transition-state theory on optB88-vdW//r2SCAN+rVV10 (no better than guessing on published processes) gives the initial uptake of Si2H6 with no inhibitor on Si(110), with one H on each top Si atom versus amorphous SiO2 with 4.1 OH per nm² (partial pressure of the precursor: 10 Pa) (remark: r2SCAN+rVV10 missed its lab check on sticking probabilities; first steps on ideal surfaces, not a film's selectivity; one patch of a glass that a learned potential made; the slab has a lower form; this approach missed its lab check on selectivity) a log10 of the uptake rate on H-terminated Si(110) over that on SiO2 (400 °C) of -8.7, a log10 of the uptake rate on H-terminated Si(110) over that on SiO2 (500 °C) of -7.4 and a log10 of the uptake rate on H-terminated Si(110) over that on SiO2 (600 °C) of -6.4.